crystal  symmetry  system  theory  result
NaInSi2O6 pyroxene  -  gap: G0W0  the Bethe-Salpeter equation (on r2SCAN's bands)  S1 exciton binding energy (BSE) 0.660 eV; energy offset ΔE of the lowest optically bright exciton from the lowest singlet state 0.000 meV; offset above S1 of the lowest singlet exciton that is not optically dark 0.000 meV; total oscillator strength density of the lowest-lying bright exciton 0.49 per nm³; oscillator strength of the first bright exciton along its strongest polarization direction 1.5 per nm³; exciton singlet–triplet splitting 168.4 meV
AgNbBr6  R-3  -  r2SCAN+rVV10  magnetization M 0.00 Bohr magnetons per atom
anatase HfO2  -  temperature: 300  PET-OMAD  largest principal value of the lattice thermal conductivity tensor at 300 K (machine learning interatomic potential, phonon BTE) 17.38 W/(m·K); LTC in the most thermally resistive direction at 300 K from the phonon Boltzmann equation with MLIP force constants 9.10 W/(m·K); max-to-min anisotropy ratio of the phonon thermal conductivity at 300 K from BTE calculations with a machine-learned force field 1.91; directionally averaged lattice thermal conductivity κL of the isotopically pure crystal at 300 K from the phonon BTE with an ML potential 14.67 W/(m·K); average phonon linewidth as a percentage of frequency at 300 K from a BTE calculation with a machine learning potential (MLP) 1.6 %; phonon mean free path at 50% cumulative lattice thermal conductivity at 300 K (BTE, machine-learning potential) 32.8 nm
MgHgSe2  I-42d  -  r2SCAN+rVV10  theoretical density 5.79 g/cm³; energy relative to competing phases 36 meV/atom; E_coh 2.82 eV per atom